Simulation summary

Compound, Symmetry, System, Method, Remark, Result
ordered In0.5Ga0.25Al0.25As, Pm, "P-on-As substitution (P_As) (next to 1 Ga and 3 In), 1 in 16", r²SCAN, -, energy of substitution -0.1 eV
LuCo2Ge2, I4/mmm, "Ta-on-Lu substitution (Ta_Lu), 1 in 5", HSEsol, -, density of states within about 0.4 eV of the Fermi energy 0.265 states/eV per atom
ordered Mg0.5Zn0.5Te, I-42d, -, GGA-PBEsol, -, volume per atom 31 Å^3/atom
Hf2Ti3C4, C2/m, "Si-on-C substitution (Si_C) (next to 1 Hf and 5 Ti), 1 in 12", N12, doubtful: it includes the strain energy of another functional's geometry, energy of substitution 2.1 eV